Simulation summary

Compound	Space group	System	Functional	off-diagonal fraction κOD/κL at 300 K (phonon Boltzmann transport, MLFF) [%]	Four-phonon scattering rate normalized to the total rate for heat-carrying phonons at 300 K (BTE with MLP force constants) [%]	Cutoff MFP giving half of the total lattice thermal conductivity at 300 K by the BTE with a machine-learned force field [nm]
barium thorium oxide	Pnma	temperature: 300	Boltzmann equation in PET-MAD, on a structure that the potential relaxed and DFT didn't	22	16	5.6